Computed values

crystal & symmetry & functional & remark & result \\
\hline
zinc hexafluoroarsenate & P-1 & r2SCAN+rVV10 & - & energy per unit area required to peel a layer from the bulk 15.3 meV/Å²; exfoliation energy per atom 23 meV per atom; monolayer ionization potential 11.14 eV; monolayer EA 5.61 eV \\
MnSeF & P3m1 & r2SCAN+rVV10 & - & energy per unit area required to peel a layer from the bulk 17.9 meV/Å²; exfoliation energy per atom 59 meV per atom; E$_{exf}$ (lower-energy stacking) 19.6 meV/Å²; N(E$_F$) of the monolayer 0.33 per eV per atom \\
NbZrS$_4$ & P2/m & r2SCAN+rVV10 & - & energy per unit area required to peel a layer from the bulk 19.5 meV/Å²; exfoliation energy per atom 70 meV per atom; E$_{exf}$ (lower-energy stacking) 21.8 meV/Å²; N(E$_F$) of the monolayer 0.40 per eV per atom; work function W of the 2D sheet 5.51 eV \\
niobium trisulfide & P2$_1$/m & r2SCAN+rVV10 & - & energy per unit area required to peel a layer from the bulk 25.6 meV/Å²; exfoliation energy per atom 52 meV per atom; N(E$_F$) of the monolayer 0.28 per eV per atom; work function W of the 2D sheet 5.08 eV; layer thickness z$_{max}$ − z$_{min}$ from atomic coordinates 5.87 Å \\
CdC$_{10}$N$_2$H$_8$I$_2$ & Cmmm & r2SCAN+rVV10 & - & energy per unit area required to peel a layer from the bulk 15.4 meV/Å²; exfoliation energy per atom 33 meV per atom; monolayer ionization potential 5.05 eV \\
Ti3IrS8 & R-3m & r2SCAN+rVV10 & - & energy per unit area required to peel a layer from the bulk 19.8 meV/Å²; exfoliation energy per atom 64 meV per atom; E$_{exf}$ (lower-energy stacking) 22.0 meV/Å²; N(E$_F$) of the monolayer 0.45 per eV per atom; work function W of the 2D sheet 6.20 eV \\
Ba3Hf2S7 & Cmmm & r2SCAN+rVV10 & - & energy per unit area required to peel a layer from the bulk 23.6 meV/Å²; exfoliation energy per atom 48 meV per atom; E$_{exf}$ (lower-energy stacking) 55.4 meV/Å² \\
AuBaS$_6$ & P-1 & r2SCAN+rVV10 & - & energy per unit area required to peel a layer from the bulk 29.1 meV/Å²; exfoliation energy per atom 124 meV per atom; monolayer ionization potential 5.60 eV \\
Pb3O2(SeO3) & Cmc21 & r2SCAN+rVV10 & - & energy per unit area required to peel a layer from the bulk 39.7 meV/Å²; exfoliation energy per atom 133 meV per atom; exfoliation energy E$_{exf}$ with the layer frozen at its bulk geometry 65.6 meV/Å² \\
AuYGeTe$_3$ & Cmcm & r2SCAN+rVV10 & - & energy per unit area required to peel a layer from the bulk 21.8 meV/Å²; exfoliation energy per atom 84 meV per atom; monolayer ionization potential 4.26 eV; monolayer EA 4.20 eV \\
silicon disulfide & P2$_1$/c & r2SCAN+rVV10 & - & energy per unit area required to peel a layer from the bulk 10.5 meV/Å²; exfoliation energy per atom 44 meV per atom; monolayer ionization potential 6.72 eV; monolayer EA 3.13 eV; layer thickness z$_{max}$ − z$_{min}$ from atomic coordinates 3.71 Å \\
Bi$_3$Mg$_7$N$_2$ & Cmmm & r2SCAN+rVV10 & - & energy per unit area required to peel a layer from the bulk 22.8 meV/Å²; exfoliation energy per atom 35 meV per atom; E$_{exf}$ (lower-energy stacking) 51.4 meV/Å²; N(E$_F$) of the monolayer 0.22 per eV per atom; work function W of the 2D sheet 4.81 eV \\
MgAsSe3 & R-3 & r2SCAN+rVV10 & - & energy per unit area required to peel a layer from the bulk 16.1 meV/Å²; exfoliation energy per atom 59 meV per atom; monolayer ionization potential 6.38 eV; monolayer EA 4.60 eV; layer thickness z$_{max}$ − z$_{min}$ from atomic coordinates 3.51 Å \\
Sn$_4$Te$_5$ & P-3m1 & r2SCAN+rVV10 & - & energy per unit area required to peel a layer from the bulk 21.1 meV/Å²; exfoliation energy per atom 38 meV per atom; N(E$_F$) of the monolayer 0.37 per eV per atom; work function W of the 2D sheet 5.01 eV; layer thickness z$_{max}$ − z$_{min}$ from atomic coordinates 14.79 Å \\
PtPBr$_2$ & Cm & r2SCAN+rVV10 & - & energy per unit area required to peel a layer from the bulk 21.0 meV/Å²; exfoliation energy per atom 62 meV per atom; N(E$_F$) of the monolayer 0.28 per eV per atom; electrostatic potential step across the monolayer 1.00 eV; layer thickness z$_{max}$ − z$_{min}$ from atomic coordinates 5.01 Å \\
SnBi & P4/nmm & r2SCAN+rVV10 & - & energy per unit area required to peel a layer from the bulk 34.5 meV/Å²; exfoliation energy per atom 237 meV per atom; N(E$_F$) of the monolayer 0.33 per eV per atom; work function W of the 2D sheet 3.75 eV; layer thickness z$_{max}$ − z$_{min}$ from atomic coordinates 3.42 Å \\
BaCaCuAl & R3m & r2SCAN+rVV10 & - & energy per unit area required to peel a layer from the bulk 36.9 meV/Å²; exfoliation energy per atom 151 meV per atom; N(E$_F$) of the monolayer 0.47 per eV per atom; electrostatic potential step across the monolayer 0.11 eV; layer thickness z$_{max}$ − z$_{min}$ from atomic coordinates 3.93 Å \\
La$_2$PBr$_2$ & P-3m1 & r2SCAN+rVV10 & - & energy per unit area required to peel a layer from the bulk 12.9 meV/Å²; exfoliation energy per atom 41 meV per atom; N(E$_F$) of the monolayer 0.33 per eV per atom; work function W of the 2D sheet 4.26 eV; layer thickness z$_{max}$ − z$_{min}$ from atomic coordinates 7.02 Å \\
C$_{32}$H$_{22}$Cd$_2$N$_6$O$_{14}$ & P-1 & r2SCAN+rVV10 & - & energy per unit area required to peel a layer from the bulk 17.2 meV/Å²; exfoliation energy per atom 19 meV per atom; monolayer ionization potential 7.11 eV; monolayer EA 4.22 eV \\
Cd3SnCl8 & R-3m & r2SCAN+rVV10 & - & energy per unit area required to peel a layer from the bulk 11.7 meV/Å²; exfoliation energy per atom 52 meV per atom; monolayer ionization potential 6.74 eV \\
CuSbTe & C2/m & r2SCAN+rVV10 & - & energy per unit area required to peel a layer from the bulk 21.3 meV/Å²; exfoliation energy per atom 105 meV per atom; N(E$_F$) of the monolayer 0.10 per eV per atom; valence–conduction band overlap in the monolayer 0.17 eV; work function W of the 2D sheet 3.97 eV \\
IrNiSrBa & R3m & r2SCAN+rVV10 & - & energy per unit area required to peel a layer from the bulk 37.8 meV/Å²; exfoliation energy per atom 145 meV per atom; N(E$_F$) of the monolayer 0.53 per eV per atom; electrostatic potential step across the monolayer 0.20 eV; layer thickness z$_{max}$ − z$_{min}$ from atomic coordinates 3.94 Å \\
SnZrTe$_4$ & Cmc2$_1$ & r2SCAN+rVV10 & - & energy per unit area required to peel a layer from the bulk 21.3 meV/Å²; exfoliation energy per atom 83 meV per atom; monolayer ionization potential 4.90 eV \\
Pr$_2$GeBrCl & P3m1 & r2SCAN+rVV10 & 4f levels left out & energy per unit area required to peel a layer from the bulk 13.6 meV/Å²; exfoliation energy per atom 44 meV per atom; electrostatic potential step across the monolayer 0.24 eV; layer thickness z$_{max}$ − z$_{min}$ from atomic coordinates 6.77 Å \\